Simulation summary

TcFeAl4 (#22) by r²SCAN -> density 5.27 g/cm³, energy above competing phases 63 meV/atom, cohesive energy 4.56 eV/atom, states at Fermi level 0.48 per eV per atom
MgZr4C2N3 (P3m1) by r²SCAN -> density 5.93 g/cm³, energy above competing phases 47 meV/atom, cohesive energy 6.83 eV/atom, states at Fermi level 0.10 per eV per atom
BaNi2Si2 (#139) by PBE -> density 5.26 g/cm³, energy above competing phases 65 meV/atom, cohesive energy 4.61 eV/atom, states at Fermi level 0.55 per eV per atom
double perovskite Cs2NaScCl6 (#225) by r2SCAN+rVV10 -> density 3.22 g/cm³, energy above competing phases -29 meV/atom, cohesive energy 3.96 eV/atom
AgCuZnBr4 (#82) by r²SCAN -> density 4.78 g/cm³, energy above competing phases 20 meV/atom, cohesive energy 2.60 eV/atom
TlYSe2 (#166) by r2SCAN+rVV10 -> density 6.54 g/cm³, energy above competing phases -58 meV/atom, cohesive energy 4.63 eV/atom; vs measured: TlYSe2 (monoclinic): density = 6.34 g/cm³ (X-ray)
Cs2NaCaF5 (Pmmm) by r²SCAN -> density 3.94 g/cm³, cohesive energy 4.31 eV/atom
BaCu2S2 (C2/m) by r²SCAN -> density 5.15 g/cm³, energy above competing phases 15 meV/atom, cohesive energy 4.26 eV/atom
Ca3Au (#62) by PBE -> density 3.98 g/cm³, energy above competing phases -1 meV/atom, cohesive energy 2.68 eV/atom, states at Fermi level 0.94 per eV per atom
CaV2O6 (#12) by r2SCAN+rVV10 -> density 3.27 g/cm³, cohesive energy 6.08 eV/atom
Dy5Pd2Bi (#140) by r²SCAN -> density 9.93 g/cm³, energy above competing phases 5 meV/atom, states at Fermi level 0.69 per eV per atom
PrGaO3 (Imma) by r²SCAN -> density 7.37 g/cm³, energy above competing phases 6 meV/atom; vs measured: PrGaO3 (perovskite, Pnma): density = 7.399 g/cm³ (from unit-cell volume)
Cs2SnF4 (#107) by r2SCAN+rVV10 -> density 4.53 g/cm³, energy above competing phases 73 meV/atom, cohesive energy 3.96 eV/atom
TlBi2CuS4 (#160) by r²SCAN -> density 6.87 g/cm³, cohesive energy 3.20 eV/atom
B1 LaSb by r2SCAN+rVV10 -> density 6.21 g/cm³, energy above competing phases -270 meV/atom, cohesive energy 5.03 eV/atom, states at Fermi level 0.07 per eV per atom; vs measured: cohesive energy = 913 kJ/mol (heats of formation)
ZrSiS (#129) by r²SCAN -> density 4.90 g/cm³, energy above competing phases -101 meV/atom, cohesive energy 5.79 eV/atom, states at Fermi level 0.12 per eV per atom; vs measured: density = 4.96 g/cm³ (tetragonal, calculated from X-ray cell)